Calculated properties

1. cubic PdAl in P2₁3, aluminum interstitial (Alᵢ): RPBE + dilute-defect thermodynamics (remark: not checked against measurements) effective formation energy at low temperature (stoichiometric crystal) 3.53 eV
2. bare W(110), reaction [C4H3N]H* + HfCp(NMe2)3 → [C4H3N]Hf(C5H5)(NMe2)2* + HNMe2 (HfCp(NMe2)3 = (cyclopentadienyl)tris(dimethylamido)hafnium) at a full inhibitor layer of pyrrole (bound by pyrrole → C4H4N* + ½ H2; 4.7 per nm²), 1.48 nm² cell, gas at 10 Pa: transition-state theory on r2SCAN+rVV10 (remark: not checked against measurements; an unconfirmed saddle; with estimated vibrations) Arrhenius activation energy of the reaction from the adsorbed state (250 °C) 1.43 eV, log10 of the prefactor of the reaction from the adsorbed state in s⁻¹ (250 °C) 8.2, log10 of the rate constant of the reaction from the adsorbed state in s⁻¹ (250 °C) -5.6, log10 of the reverse rate constant in s⁻¹ (250 °C) 10.0, log10 of the reaction probability per collision (250 °C) -15.6